Calculated properties

According to DFT-r2SCAN, RbCr₂F₆ [Fm3̄m, cubic] has a largest atomic moment of 2.87 μB, a magnetisation of 0.64 T, a size of the spin polarisation at Fermi level of 100 % and a lead of parallel spins over the best other order of 12.3 meV per magnetic atom. According to DFT-r2SCAN, Hf₈MnPd₃ [P4/mmm, tetragonal] (remark: the magnetic order is undecided) has a largest atomic moment of 3.81 μB, a magnetisation of 0.00 T, a size of the spin polarisation at Fermi level of 0.0 % and a lead of parallel spins over the best other order of -3 meV per magnetic atom. According to DFT-r2SCAN, KLaCo₄P₄ [P4/mmm, tetragonal] (remark: the magnetic order is undecided) has a largest atomic moment of 0.56 μB, a magnetisation of 0.00 T, a size of the spin polarisation at Fermi level of 0.0 % and a lead of parallel spins over the best other order of -0.5 meV per magnetic atom. According to DFT-r2SCAN, K₃Fe₅O₁₀ [Cm, monoclinic] has a largest atomic moment of 3.82 μB, a magnetisation of 0.15 T and a lead of parallel spins over the best other order of -87 meV per magnetic atom. According to r2SCAN+U+rVV10, KMnMoCl₆ [Pmc2₁, orthorhombic] has a largest atomic moment of 4.45 μB, a magnetisation of 0.00 T and a lead of parallel spins over the best other order of -79 meV per magnetic atom. At the r2SCAN+rVV10 level, KMoCl4 [P-1] shows a largest atomic moment of 1.99 μB and a magnetisation of 0.23 T. According to r2SCAN+U+rVV10, Mn₂CrI₆ [Pnnm, orthorhombic] has a largest atomic moment of 4.58 μB, a magnetisation of 0.00 T and a lead of parallel spins over the best other order of -13 meV per magnetic atom. According to DFT-r2SCAN, LaCo2SbN [Cmcm] has a largest atomic moment of 1.20 μB, a magnetisation of 0.00 T, a size of the spin polarisation at Fermi level of 0.0 % and a lead of parallel spins over the best other order of -14 meV per magnetic atom.